Computed values

HSE06@PBE run on rock-salt sodium chloride, (001) surface, 11.2-Å-thick slab finished: theoretical bandgap energy = 6.37 eV; vs experiment: bulk NaCl (cubic, Fm-3m): band gap 8.8 eV
GGA-PBE run on Co2Cu3 (space group R-3m) finished: a = 2.511 Å, unit-cell edge length c = 31.72 Å